DFT results

We ran harmonic transition-state theory on rev-vdW-DF2 on N2H4(ads) → NH2NH(ads) + H(ads) on Ir(211) at a CH2CHCH2 precoverage of 1.8 nm⁻² (slab area 1.09 × 10⁻¹⁴ cm² per cell) (remark: this method missed its lab check on clean surfaces' barriers) and found that its log10 of the rate constant of the forward reaction in s⁻¹ at 200 °C is 9.0, its log10 of the rate constant of the forward reaction in s⁻¹ at 300 °C is 9.7, its log10 of the rate constant of the forward reaction in s⁻¹ at 400 °C is 10.2 and its log10(k_rev/s⁻¹) at 300 °C, per site at unit coverages is 2.2. When the reaction H2O2* → 2 OH* on Rh(111) precovered with 1.3 hfac per nm² (1.57 nm² cell, hfac: hexafluoroacetylacetonate) is calculated with harmonic transition-state theory on RPBE//rev-vdW-DF2 (remark: an adsorbed state may be short-lived; the saddle is mainly another motion than the bond's breaking), the log10 of the rate constant of the forward reaction in s⁻¹ at 200 °C is 10.8, the log10 of the rate constant of the forward reaction in s⁻¹ at 300 °C is 11.0 and the log10 of the rate constant of the forward reaction in s⁻¹ at 400 °C is 11.2. We ran harmonic transition-state theory on optB88-vdW//rev-vdW-DF2 on Ru(acac)3(a) + O(a) = Ru(acac)2(a) + CH3C(O)2CHC(CH3)O(a) on Ru(10-11) (acac: acetylacetonate) (remark: the same calculation in rev-vdW-DF2 missed its lab check on barriers; close to its periodic image, so may depend on the cell's size; the saddle is only one stage's, and another may be higher; the barrier may be far too high, as the path may not begin at the reactant's lowest pose; DFT didn't follow the whole path) and found that its log10 of the forward rate constant in s⁻¹ at 200 °C, per site at unit coverages is -6.2, its log10 of the forward rate constant in s⁻¹ at 300 °C, per site at unit coverages is -2.7 and its log10 of the forward rate constant in s⁻¹ at 400 °C, per site at unit coverages is -0.3.